DFT results

We ran r²SCAN+rVV10 on La2Se3 [P21/m] (remark: without LO-TO splitting) and found that its ω_max(Γ) is 204 1/cm.
When CoZrSbO6 [P42nm] is calculated with r²SCAN+U (remark: without LO-TO splitting), the ω_max(Γ) is 796 1/cm.
When ThCN [C2/m, No. 12] is calculated with r2SCAN (remark: without LO-TO splitting), the ω_max(Γ) is 1895 1/cm.
We ran r2SCAN on Ti3Ni20B6 [Fm-3m] (remark: without LO-TO splitting) and found that its ω_max(Γ) is 571 1/cm.
When AuF2 [Immm] is calculated with r²SCAN+rVV10 (remark: without LO-TO splitting), the ω_max(Γ) is 392 1/cm.
We ran r²SCAN+rVV10 on Tl3Cd2I7 [Pbam] (remark: has imaginary modes; without LO-TO splitting) and found that its ω_max(Γ) is 169 1/cm.
We ran r2SCAN on Y3ONTe2 [Pnma] (remark: without LO-TO splitting) and found that its ω_max(Γ) is 624 1/cm.
When NaCo(SO4)F·2H2O [P21/m] is calculated with r²SCAN+U (remark: without LO-TO splitting), the ω_max(Γ) is 3598 1/cm.
We ran r2SCAN on Sc2TiO5 [Pnma] (remark: without LO-TO splitting) and found that its ω_max(Γ) is 801 1/cm.
We ran r²SCAN+U on CoFeCrO4 [Imma, No. 74] (remark: without LO-TO splitting) and found that its ω_max(Γ) is 699 1/cm.
When CdCl2-type CdBr2 [R-3m] is calculated with r²SCAN+rVV10 (remark: without LO-TO splitting), the ω_max(Γ) is 164 1/cm.
We ran r2SCAN on Na6Pb3P4S16 [R3m, No. 160] (remark: without LO-TO splitting) and found that its ω_max(Γ) is 558 1/cm.
We ran r²SCAN+U on AgZnFeF6 [P-31c, No. 163] (remark: without LO-TO splitting) and found that its ω_max(Γ) is 521 1/cm.
We ran r2SCAN on monostrontium ruthenate [Cm, No. 8] (remark: has imaginary modes; without LO-TO splitting) and found that its ω_max(Γ) is 660 1/cm.
We ran r2SCAN on Ba5Ta2O9(O2) [C2/c, No. 15] (remark: has imaginary modes; without LO-TO splitting) and found that its ω_max(Γ) is 856 1/cm.
When K2CdAu4S4 [Ibam, No. 72] is calculated with r2SCAN (remark: without LO-TO splitting), the ω_max(Γ) is 353 1/cm.
When Mn2VGa [Fm-3m, No. 225] is calculated with r2SCAN (remark: without LO-TO splitting), the ω_max(Γ) is 245 1/cm.
We ran r2SCAN on ruarsite (RuAsS) [P21/c] (remark: without LO-TO splitting) and found that its ω_max(Γ) is 447 1/cm.
When Sc2HfS5 [Cmcm, No. 63] is calculated with r2SCAN (remark: without LO-TO splitting), the ω_max(Γ) is 407 1/cm.
When SrCa3Si2 [Pmc21] is calculated with r2SCAN (remark: without LO-TO splitting), the ω_max(Γ) is 263 1/cm.
We ran r2SCAN on Ca3SiO [Imma, No. 74] (remark: without LO-TO splitting) and found that its ω_max(Γ) is 393 1/cm.
When LiSr2Fe2N3 [C2/c, No. 15] is calculated with r2SCAN (remark: without LO-TO splitting), the ω_max(Γ) is 655 1/cm.
We ran r²SCAN+rVV10 on EuI2 [Pbca] (remark: without LO-TO splitting) and found that its ω_max(Γ) is 127 1/cm.
When CsNa3Li12Ge4O16 [I4/m, No. 87] is calculated with r2SCAN (remark: without LO-TO splitting), the ω_max(Γ) is 784 1/cm.